## neutral loss of SiH<sub>3</sub> on electron ionization of gaseous Co(SiH<sub>3</sub>)(CO)<sub>3</sub> (products: Co(CO)<sub>3</sub>⁺ + SiH<sub>3</sub> + 2 e⁻)
ωB97M-V//ωB97X-D3(BJ) results
remark: not checked against measurements; far from the other functionals; the double hybrid and the other functionals disagree
thermochemical threshold E<sub>th</sub>(0 K): 8.85 eV

## 2H-MoSe2 (P63/mmc) with P on 1.56% of the Se sites (5.0×10²⁰ cm⁻³), bulk layered crystal, periodic array of neutral dopants, at the undoped r2SCAN+rVV10 lattice, no spin-orbit coupling
r2SCAN on r2SCAN+rVV10 geometries results
remark: the same calculation in HSE06 missed its lab check; the sampled k-points may miss some valleys
hole optical effective mass (undoped host, same hole concentration, jellium background): 1.00 m_0
unscreened plasma frequency ħω_p (undoped host, same hole density, compensating jellium): 0.834 eV